Eu2HF3 (P4/nmm) / r²SCAN / volume 16 Å³ per atom